Simulation summary

At the linear response in r2SCAN level, Y3ON (space group C2/m) (spin-orbit: if heavy) shows an electron-phonon coupling constant λ of 0.39.
At the linear response in r2SCAN level, Sr2In (space group Pnma) (spin-orbit: if heavy) shows an electron-phonon coupling constant λ of 0.40.
According to linear response in r2SCAN, Zr8Tc (space group C2/m) (spin-orbit: if heavy) has an electron-phonon coupling constant λ of 0.68.
According to linear response in r2SCAN, NaNb2CO2 (space group P6_3/mmc) (spin-orbit: if heavy) has an electron-phonon coupling constant λ of 0.74.
At the linear response in r2SCAN level, Ti3C2Se (space group P6_3/mmc) shows an electron-phonon coupling constant λ of 0.13.
According to linear response in r2SCAN, Zr3Nb2Zn (space group P4mm) (spin-orbit: if heavy) has an electron-phonon coupling constant λ of 0.88.
According to linear response in PBEsol, NaCl-type indium monoselenide has an electron-phonon coupling constant λ of 1.09.
According to linear response in r2SCAN, Ti4N3Cl2 (space group P-3m1) (spin-orbit: if heavy) has an electron-phonon coupling constant λ of 0.61.